| crystal | space group | method | remark | formation enthalpy [eV per atom] |
|---|---|---|---|---|
| Co8Cu | I4/mmm | r2SCAN meta-GGA | doubtful: it includes the strain energy of another functional's geometry | 0.03 |